DFT results

Q: What does RPA@r2SCAN give for PtNb₂Ta₂ [Cm]?
A: The energy of mixing from Nb4Pt and Ta4Pt in the C2/m structure is 1.954 meV/atom.